DFT results

According to LDA, In$_{4}$SiS$_{3}$ (P2/c, No. 13) has a DOS within ~0.4 eV of E$_{F}$ of 0.246 states/eV per atom.

At the HSE06 level, LaZnAl (P6$_{3}$mc, No. 186) (shear strain of +1.12% between the [11$\bar{2}$0] and [1$\bar{1}$00] directions) (remark: doubtful: the average over energy may be far from the value at the Fermi level itself, and can even change the other way) shows a DOS within ~0.2 eV of E$_{F}$ of 0.110 states/eV per atom.